hybrid DFT (HSE06) predicts that orthorhombic LiBiMgO4 (Imma) has a theoretical bandgap energy of 2.64 eV.
hybrid DFT (HSE06) predicts that rhombohedral Pb3ZrO6 (R3) has a theoretical bandgap energy of 3.01 eV.
DFT (r2SCAN) gives AgIr2S4 (P2/m) a theoretical bandgap energy of 0.00 eV.
GW (G₀W₀@r2SCAN) gives rhombohedral RbHg(NO2)3 (R3) a theoretical bandgap energy of 3.33 eV.